## ScHfZr2 in Pnma, (001) surface, 19.2 Å film
HSE06 results
remark: doubtful: it includes the strain energy of another functional's geometry
γ_surf: 1.85 J/m2

## orthorhombic CdZn3SSe2Te in Ima2
PBEsol results
E_form: -0.56 eV per atom

## monoclinic SnHfO4 in P2/c, (0 0 1) surface, 10.5 Å thick layer
HSE06 results
mean NN distance: 2.001 Å
film thickness t from the outermost nuclear positions: 9.519 Å
shortest interatomic distance d_min: 1.937 Å

## tetragonal AgTi2Zr3 in P4/mmm
PBEsol results
single-crystal elastic constant C33: 142.8 GPa
single-crystal elastic constant C44: 62.36 GPa
Poisson's ratio (Hill): 0.325
longitudinal wave velocity of the polycrystalline aggregate: 4.918 km s⁻¹
S-wave velocity of the polycrystalline material: 2.503 km s⁻¹
θD from elastic constants: 310.6 K

## α-plumbic oxide in Pbcn, Fe_Pb, 1 out of 8
PBEsol+SOC results
remark: doubtful: the moment doesn't fit the electron count, so bands are partly filled on this k-mesh
net spin magnetization integrated over the cell: 2.521 μB
maximum local spin moment: 1.943 μB
largest single-atom μ_orb (magnitude): 0.007 μB

## monoclinic SnPd6Te2 in Cm, Ti_Sn, 1 out of 4
HSE06 results
substitutional energy: -0.38 eV

## AlInSrTe4, film, in (100) orientation,, thickness t ≈ 12 Å (ordered-cell indices), Se substitution at the outermost Te sites
PBEsol results
EA: 4.30 eV

## CuCrS2 in R3m, (11-20) surface, 6.9 Å film
SCAN results
net magnetization: 0.75 Bohr magnetons per atom

## orthorhombic Pb5Mg3S8 in Amm2, Ga_Mg (site 1 of 2), 1 out of 6
mBEEF results
remark: doubtful: it includes the strain energy of another functional's geometry
substitutional energy: 2.77 eV

## PtNiAl3 in P3m1
LDA results
N(E) within ~0.4 eV of EF: 0.229 states/eV per atom

## tetragonal AuMgBa2 in P4/mmm
HSE06 results
calculated bandgap: 0.00 eV

## tetragonal Cr5V4 in I4/mmm, (1 1 0) surface, 6.1 Å thick layer
r2SCAN+rVV10 results
γ_surf: 3.48 J/m2